Simulation summary

Crystal, Space group, System, Theory, Remark, Result
Mg6Pd2Cu(11-20) surface, P-3m1, slab thickness = 9.1 Å, r2SCAN, doubtful, "near-Fermi-level density of states (DOS, window half-width ≈ 0.2 eV) 0.377 states/eV per atom"
Ca3BSbO3, P63/mmc, "substitutional Ge impurity at the B site, 1 in every 6 substituted", PET-OMat-S (machine-learned potential), -, ΔE_sub 3.5 eV